Computed values

| compound | system | method | minimum adsorbate–surface F–Rh distance [Å] |
|---|---|---|---|
| atomic F adsorbed on Rh(111) precovered with 13.9 F per nm² | 1.01 nm² cell | rev-vdW-DF2 | 2.08 |